EuMoO4Br (P-1) by DFT-r2SCAN -> nearest-neighbour Mo–O distance 1.74 Å, nearest-neighbour Eu–O distance 2.31 Å, nearest-neighbour Eu–Br distance 2.94 Å
Ni3AlB (P63/mmc) by DFT-r2SCAN -> average Ni Bader charge -0.56 e, average Al Bader charge 1.81 e, average B Bader charge -0.13 e
VMoO5 (P4/n) by r2SCAN+U+rVV10 -> average V Bader charge 2.19 e, average Mo Bader charge 2.82 e, average O Bader charge -1.00 e
Li2YSc3S6 (C2/m) by DFT-HSE06 -> calculated band gap 0.00 eV
TaNb6Ni6 (R-3m) by DFT-r2SCAN -> unscreened plasma frequency 2.85 eV, root mean square (RMS) electron velocity on the Fermi surface 2.25 ×10⁵ m/s, λ × ρ0 15.0 ×10⁻¹⁶ Ω m², min. plasma freq. 2.64 eV, largest principal value of ωp 3.23 eV, product of resistivity and electron mean free path along the most favourable axis 12.2 ×10⁻¹⁶ Ω m²
ordered Ta0.5Nb0.5SiSb (P4mm) by DFT-r2SCAN -> modulus of rigidity (G) 106 GPa, Young's modulus E 255 GPa, Poisson's ratio ν 0.21, crystallographic density Dx 8.70 g/cm³, K 145 GPa, universal elastic anisotropy index 0.09
CsTlInCl3 (C2/m) by r2SCAN+rVV10 -> Bader volume averaged over Cs sites 38.1 Å^3, Bader volume averaged over Tl sites 31.5 Å^3, Bader volume averaged over In sites 28.1 Å^3, Bader volume averaged over Cl sites 33.3 Å^3
K2FeF6 (C2/m) by DFT-HSE06 -> calculated smallest direct gap 2.26 eV
Rb2TeF8 (Imm2) by DFT-HSE06 -> calculated band gap 5.19 eV
LiMnPaO5 (C2/c) by r2SCAN+U -> volume 10.6 Å³ per atom
chalcomenite (CuSeO3·2H2O) by r2SCAN+U -> formation energy per atom -1.01 eV atom⁻¹ [expt.: formation enthalpy = -998.6 kJ/mol for CuSeO3(H2O)2 (single crystal, 298.15 K, reaction calorimetry)]
La4N3F (Cmmm) by DFT-r2SCAN -> electronic density of states at the Fermi level N(EF) 0.34 per eV per atom
Ta3PdCu (I4mm) by DFT-r2SCAN -> maximum ρλ over the transport axes 38.6 ×10⁻¹⁶ Ω m²
Hf7Co2Sn2 (Imm2) by DFT-r2SCAN -> electronic density of states at the Fermi level N(EF) 0.80 per eV per atom
Na3BaAs2 (Immm) by r2SCAN+rVV10 -> energy above hull (E_hull) 31 meV per atom, E_coh 2.74 eV atom⁻¹, crystallographic density Dx 3.66 g/cm³
YPd4In3 (P4/mmm) by DFT-r2SCAN -> average Y Bader charge 1.75 e, average Pd Bader charge -0.78 e, average In Bader charge 0.46 e
BaCa2O3 (P-3m1) by DFT-r2SCAN -> conduction-band effective mass 0.61 mₑ
EuPd2Cu3 (P6/mmm) by DFT-r2SCAN -> R at λ = 450 nm 50 %, R at λ = 550 nm 54 %, R at λ = 633 nm 57 %, R at λ = 650 nm 58 %
HfPtGe (Pnma) by DFT-r2SCAN -> optical dielectric constant (real part, 633 nm) 9.8, imaginary relative permittivity (2nk) at 633 nm 23
TiTaInC (P-3m1) by DFT-r2SCAN -> Bader volume averaged over Ti sites 10.1 Å^3, Bader volume averaged over Ta sites 14.7 Å^3, Bader volume averaged over In sites 23.7 Å^3, Bader volume averaged over C sites 12.5 Å^3
Sr2Au6GaSn (Pmmn) by DFT-r2SCAN -> formation energy per atom -0.55 eV atom⁻¹
DyCuAs2 (P4/nmm) by DFT-r2SCAN -> crystallographic density Dx 8.41 g/cm³
MnTiO4 (Cccm) by DFT-HSE06 -> calculated smallest direct gap 3.25 eV
ordered Sr0.5Ca0.5Pt4B (P6/mmm) by DFT-r2SCAN -> ε2^inter(3 eV) 13, ε2^inter(5 eV) 4.6